Computed values

When an N atom (in C2H6N; bonded to 2 C, and to Zr of the surface; N-C 1.44 to 1.45 Å, N-surface Zr 2.09 Å) of the adsorbed product of the step Hf(NMe2)3* → Hf(NMe2)2* + NMe2* (earlier: Hf(NMe2)4 dissociates at its bond to NMe2) on clean m-ZrO2(-111) (θ = 0.75 nm⁻²) is calculated with PBEsol ΔSCF on r²SCAN+rVV10 geometries (remark: not checked against measurements; the product may have lower forms), the core-level N 1s binding-energy shift (relative to N bonded to 2 C and Hf in gaseous Hf(NMe2)4) is -0.84 eV. When a-Al2O3 with surface OH (rearranged structure) after OH → Br exchange at 0.9 sites/nm² (in-plane supercell area: 1.11 nm2) is calculated with r²SCAN+rVV10 (remark: a rebuilt layer, which a real surface needn't reach; from a provisional projection; one patch of a glass that a learned potential made), the mean Br-Al ICOHP (added Br bonded to 1 Al) is -6.98 eV and the mean Br-Al bond order ICOBI (added Br bonded to 1 Al) is 0.91. We ran RPBE//r²SCAN+rVV10 on the reaction Sc(CH3CN)* + 3 F* → Sc vacancy + ScF3(CH3CN)(g) at a top Sc atom (originally bonded to 5 F) on ScF3(100) at its fivefold site (in-plane supercell area: 1.62 nm2) (remark: not checked against measurements; includes a rearrangement of the surface; the vacancy's form may be peculiar to r2SCAN+rVV10) and found that its desorption energy of the etch product is 4.47 eV. We ran r²SCAN on r²SCAN+rVV10 geometries on a surface O atom (bonded to 5 La; 3.3 Å below the adsorbate-free surface's top heavy atom) beside the adsorbed product of the step O-Zr(NEtMe)3* + H2O → O-Zr(NEtMe)2(OH)* + HNEtMe (earlier: Zr(NEtMe)4 binds at O-H and loses NEtMe as HNEtMe) on hydroxylated hexagonal La2O3(0001), with 10.0 OH per nm² (coverage 0.83 per nm²) (remark: one of several forms of this termination; the surface is metastable, as it has a lower form; the product may have lower forms; a little less sure, as it converged slowly) and found that its Bader charge of O (with the core hole, counting its charge) is -0.85 e. We ran r²SCAN+rVV10 on the reaction H* + H* → H2(g) (recombinative desorption) at two bonded surface atoms (In-H and P-H) on otherwise clean InP(110) (1.47 nm² cell) and found that its Bader charge of the reacting P atom at the transition state is -0.78 e and its Bader charge of the reacting In atom at the transition state is 0.96 e. We ran hybrid DFT (HSE06) on diffusion of interstitial potassium in cubic Y2O3 (path: the lowest for long-range travel, charge +1) (remark: not checked against measurements) and found that its migration barrier is 1.55 eV, its migration volume (positive if pressure raises the barrier) is 5.2 Å³, its slope of the migration barrier with tensile biaxial strain in the (001) plane (minimum over orientations) is -119 meV/%, its slope of the migration barrier with tensile biaxial strain in the (001) plane (maximum over orientations) is -3 meV/%, its slope of the migration barrier with tensile strain under uniaxial stress along [110] (minimum over orientations) is -94 meV/% and its slope of the migration barrier with tensile strain under uniaxial stress along [110] (maximum over orientations) is 65 meV/%. We ran RPBE on Mo3Al intermetallic in Pm-3n, no. 223 (Cr3Si prototype, fully relaxed shear in the (011)[100] slip system) and found that its true shear stress (at 1.4% shear strain) is 1.42 GPa, its true shear stress (at 3.5% shear strain) is 3.53 GPa, its true shear stress (at 7% shear strain) is 6.98 GPa, its true shear stress (at 10.5% shear strain) is 10.3 GPa, its true shear stress (at 14% shear strain) is 13.4 GPa and its true shear stress (at 17.5% shear strain) is 16.1 GPa. We ran ωB97X-D3(BJ) on the reactant complex of the gas-phase abstraction Ta(CH3)3Cl2 + CF3 → Ta(CH2)(CH3)2Cl2 + CHF3 (doublet) and found that its entropy at 298 K and 1 bar relative to the separated reactants is -142.0 J/(mol K), its total Hirshfeld charge on the first reactant's atoms is -0.06 e and its net spin population on the first reactant's atoms is 0.07. When P21/c HfO2 with 3.12% of the cations replaced by Ca and 3.12% by Mo (relaxed lattice parameters and positions (zero stress), one Hf30CaMoO64 SQS, no configurational averaging) is calculated with hybrid DFT (HSE06) (remark: not checked against measurements), the mean optical permittivity is 4.33. When Ti_Hf-Mg_Hf in hafnium zirconium oxide HfZrO4 in Pc, no. 7 (polar orthorhombic phase, Hf and Zr in alternate (001) planes, charge -1, spin 1/2, about C1 symmetry, nucleus: Zr with 7 O at 2.03 to 2.29 Å, 2.29 Å from the atom with the most spin) is calculated with DD-PBE0 on HSE06 geometries (remark: this charge is never the stable one), the quadrupole coupling eQVzz/h of ⁹¹Zr is -42.7 MHz and the net spin on the atom (in its Voronoi cell) is -0.010 electrons. When H_i-B_Si in hafnon (HfSiO4) (charge +1, spin 1/2, about C1 symmetry, nucleus: B with 4 O at 1.41 to 1.58 Å, part of the defect, 1.55 Å from the atom with the most spin) is calculated with hybrid DFT (HSE06) (remark: in a test radical the isotropic part was over 25% off the all-electron value), the principal ¹¹B hyperfine value (smallest in size) is -12.5 MHz, the principal ¹¹B hyperfine value (middle in size) is -21.7 MHz, the principal ¹¹B hyperfine value (largest in size) is -23.5 MHz and the core-polarization part of the isotropic ¹¹B hyperfine coupling is 1.92 MHz. When an O atom (bonded to 3 In; to 4 In without the defect; 3.06 Å from the defect) at an O vacancy holding two H (charge 0; as two H on metals; the missing O was bonded to 4 In; nearest metals In at 2.1 Å, In at 2.2 Å, In at 2.4 Å, In at 2.9 Å and In at 3.9 Å) in amorphous In2O3 is calculated with DFT (r2SCAN) (remark: such values missed their lab check; a learned potential made the glass), the quadrupole coupling C_Q of ¹⁷O is 5.03 MHz and the field-gradient asymmetry η is 0.15. We ran transition-state theory on ωB97M-V//r²SCAN+rVV10 on the reaction Ga(C2H5)3(g) → Ga(C2H5)2* + C2H5* (dissociative adsorption) at two atoms of one trimer (bare As and bare As) on clean InAs(111)B-2×2 (1.92 nm² cell) (remark: r2SCAN+rVV10 missed its lab check on barriers) and found that its log10 of the rate constant of crossing the barrier in s⁻¹ (from the adsorbed state, 400 °C) is -0.1, its log10 of the rate constant of crossing the barrier in s⁻¹ (from the adsorbed state, 550 °C) is 2.2 and its log10 of the rate constant of crossing the barrier in s⁻¹ (from the adsorbed state, 700 °C) is 3.7. When Zn_Si near the a-SiO2/a-InGaZnO4 interface (model 2) (at a depth of 1.6 Å in amorphous SiO2 from interface 2, 4-fold coordinated by O) is calculated with hybrid DFT (HSE06) (remark: one site in one model; a metastable level; includes a wider rearrangement of the stack; not converged with the cell's size; this method missed its lab check), the transition level above valence band of amorphous InGaZnO4 (0/-1) is 1.70 eV, the transition level below conduction band of amorphous InGaZnO4 (0/-1) is 0.93 eV, the transition level above valence band of amorphous SiO2 (0/-1) is 2.52 eV, the transition level below conduction band of amorphous SiO2 (0/-1) is 4.96 eV, the transition level above valence band of amorphous InGaZnO4 (-1/-2) is 0.94 eV and the transition level below conduction band of amorphous InGaZnO4 (-1/-2) is 1.68 eV. When gaseous OsF (name: osmium monofluoride) is calculated with binary-encounter-Bethe (BEB) theory on G0W0 levels//ωB97X-D3(BJ) (remark: not checked against measurements), the peak total electron-impact ionization cross section is 8.11 Å² and the electron energy at the peak of the ionization cross section is 74 eV. When a surface F atom (bonded to Hf, and to Mg of the adsorbate; 0.1 Å above the adsorbate-free surface's top heavy atom) beside intact adsorbed MgCp2 on fluorinated monoclinic HfO2(-111), with 18.3 F per nm² (coverage 0.76 per nm²) is calculated with PBEsol ΔSCF on r²SCAN+rVV10 geometries (remark: its lab check passed, but had no case like this; the surface is metastable, as it has a lower form; partly dissociated, with a bond stretched by over 18%; a bond of the surface opens), the core-level F 1s binding energy (from the vacuum level of the adsorbate-free surface, calibrated to one measured line) is 692.50 eV. When an O atom (bonded to 3 Ga; 3.15 Å from the defect) (the lower in shift of 2 such) at an O vacancy holding two H (charge +2; as one H on metal and a hydroxyl; the missing O was bonded to 3 Ga; nearest metals Ga at 1.7 Å, Ga at 2.1 Å, Ga at 2.9 Å, Ga at 3.3 Å and Ga at 3.4 Å) in amorphous Ga2O3 is calculated with DFT (r2SCAN) (remark: not checked against measurements; a learned potential made the glass; without the cell's charged background, about 0.2 eV higher per unit of positive charge; with the core hole its sign may differ), the initial-state O 1s binding-energy shift (relative to its element's mean in the defect-free film) is 0.04 eV and the initial-state O 1s binding-energy shift (relative to the same atom without the defect) is 0.18 eV. We ran r²SCAN ΔSCF on r²SCAN+rVV10 geometries on an O atom (in C11H20O2; bonded to C, and to Si of the surface; accepting an H bond from O) of reacted 2,2,6,6-tetramethyl-3,5-heptanedione (enol) (turned into C12H23O2 (with CH3 from the slab, on Si)) on amorphous SiO2 (OSiMe3: 2.1 nm⁻², OH: 2.1 nm⁻²) (θ = 0.69 nm⁻²) (remark: not checked against measurements; one small patch, and a learned potential made the glass; the surface is metastable, as it has a lower form; other products may be lower) and found that its core-level O 1s binding-energy shift (relative to O bonded to C in gaseous Hthd) is -0.45 eV, its initial-state part of the O 1s shift (relative to O bonded to C in gaseous Hthd) is 0.04 eV and its final-state (screening) part of the O 1s shift (relative to O bonded to C in gaseous Hthd) is -0.49 eV. When Ni interstitial at a threading edge dislocation in gallium nitride GaN in P63mc, no. 186 (Burgers vector 1/3⟨11-20⟩, line along [0001], glide plane (1-100), core structure: 5/7 ring, one defect per 10.4 Å of line) is calculated with DFT (r2SCAN) (remark: not checked against measurements; an electronic state is unsure), the transition level above the bulk valence band (+2/+1, in the bulk) is 0.76 eV and the transition level above the bulk valence band (+1/0, in the bulk) is 1.49 eV. We ran r²SCAN+rVV10 on r²SCAN geometries on one impact of a neutral 25 eV Ne atom on rearranged a-Si3N4 slab with NH2 and NH species (incident along the normal, aimed at a point 0.1 Å from the highest Si atom, on a line that passes 0.60 Å from H 0.7 Å above the top and 0.66 Å from N at the top, slab at 0 K, at the moment of the greatest force on the projectile) (remark: not checked against measurements; one trajectory, not a mean; a learned potential made the glass) and found that its potential energy (relative to the slab at rest and the projectile far away) is 8.64 eV. When the recoil ejection of WCl2 from the surface of (110) surface of tungsten, initially bare, with 7.1 chlorine atoms added per square nanometer (kick along the outward normal to the group WCl2 as a whole with ligands that it shared with its neighbours, which has 10 W-W and 4 Cl-W bonds to the surface and whose W lies 1.93 Å below the highest atom, 0.85 nm² cell at 0 K) is calculated with DFT (r2SCAN), the mean length of its W-W bonds to the surface (before the kick) is 2.91 Å, the mean length of its Cl-W bonds to the surface (before the kick) is 2.52 Å, the mean W-Cl bond length within the group (before the kick) is 2.67 Å, the total Bader charge of the group (before the kick) is -0.93 e, the Bader charge of the kicked W (before the kick) is 0.23 e and the mean Bader charge of the W bonded to it (before the kick) is 0.16 e. We ran r²SCAN+rVV10 on a Cl atom (bonded to P, and to Ni of the surface; one of 2 alike) of intact adsorbed PCl3 on clean NiSi(010) (Pnma setting, b the shortest axis) (θ = 0.89 nm⁻²) (remark: the thin slab distorts; the surface is metastable, as it has a lower form; at best metastable, as a reacted form is lower) and found that its bond length Cl-P is 2.34 Å, its bond length Cl-Ni (to the surface) is 2.27 Å and its height above the adsorbate-free surface's top heavy atom is 2.1 Å. We ran rev-vdW-DF2 on inward hopping of F at the Cu (111) facet (weakest-bound atom of a 5.9 atoms/nm² F adlayer (3 per supercell), from its preferred adsorption site to its preferred subsurface site in the top 2.15 Å, others still adsorbed) (remark: not checked against measurements; a lower route may have been missed; the saddle leads to a state with another adatom moved) and found that its overall barrier (without zero-point energy) is 2.30 eV. We ran PBE0-D3(BJ)/SMD//B3LYP-D4 with no outer waters and a literature proton hydration energy on the loss of H⁺ from [Ru(CH2N5)(H2O)5]⁺ to give [Ru(CH2N5)(OH)(H2O)4] in water (ligand, in any protonation state: 5-aminotetrazolate) (remark: the same calculation in ωB97M-V/SMD missed its lab check; the method's mean absolute error on like measurements is 4.1 log units) and found that its pKa at 25 °C is 12.5.